Simulation summary

formula	case	method	remark	thermochemical threshold at 0 K [eV]
gas-phase dissociative ionization e⁻ + AlMe2(OCH2CF3) → AlMe(OCH2CF3) + CH3⁺ + 2 e⁻	-	B2GP-PLYP-D3(BJ)//ωB97X-D3(BJ)	not checked against measurements	13.25
gas-phase dissociative electron attachment e⁻ + HfCl(NMe2)3 → HfCl(NMe2)2⁻ + NMe2	-	r²SCAN-D4//ωB97X-D3(BJ)	not checked against measurements	3.65
gas-phase ion-pair formation e⁻ + MgH(OMe) → Mg(OMe)⁺ + H⁻ + e⁻	-	B2GP-PLYP-D3(BJ)//ωB97X-D3(BJ)	not checked against measurements	9.74
the gas-phase dissociative ionization e⁻ + GeH3(iPr) → GeH2(iPr)⁺ + H + 2 e⁻	-	CCSD(T)//ωB97X-D3(BJ)	not checked against measurements	10.72
the gas-phase dissociative ionization e⁻ + CHF2OCH3 → CHF2 + OCH3⁺ (rearranged) + 2 e⁻	parent molecule: difluoromethyl methyl ether	r²SCAN-D4//ωB97X-D3(BJ)	-	11.39
gas-phase dissociative ionization e⁻ + SeMeCl → SeMe + Cl⁺ + 2 e⁻	-	ωB97M-V//ωB97X-D3(BJ)	not checked against measurements	15.60
gas-phase ion-pair formation e⁻ + GaMe(OAc) → Ga(OAc)⁺ + CH3⁻ + e⁻	-	PBE0-D3(BJ)//ωB97X-D3(BJ)	not checked against measurements	10.01
dissociative ionization of gas-phase NbF₅(PH₃) by electron impact to give NbF₄(PH₃)⁺ + F + 2e⁻	-	B2GP-PLYP-D3(BJ)//ωB97X-D3(BJ)	not checked against measurements	12.60
electron-induced heterolysis Mo(PF₃)₅ → Mo(PF₃)₄⁺ + PF₃⁻ in the gas phase	-	ωB97M-V//ωB97X-D3(BJ)	not checked against measurements	10.06
dissociative ionization of gas-phase IrHCl by electron impact to give IrH⁺ + Cl + 2e⁻	-	r²SCAN-D4//ωB97X-D3(BJ)	not checked against measurements	12.31
the gas-phase dissociative ionization e⁻ + Si2H5 → SiH2 + SiH3⁺ + 2 e⁻	-	B2GP-PLYP-D3(BJ)//ωB97X-D3(BJ)	not checked against measurements	10.48
gas-phase dissociative ionization e⁻ + InCl2(NMe3) → InCl2 + NMe3⁺ + 2 e⁻	-	B2GP-PLYP-D3(BJ)//ωB97X-D3(BJ)	not checked against measurements	8.91